Simulation summary

the Cd$_{2}$HgSe$_{2}$Te (11$\bar{2}$0) surface (P3m1) (8.8 Å thick) was studied in r2SCAN+D3(BJ), where its γ$_{surf}$ equals 0.36 J m-2.
Within BEEF-vdW, Ta3W3Mo (Cm) is found to have a density of states within about 0.4 eV of the Fermi energy of 0.651 states/eV per atom.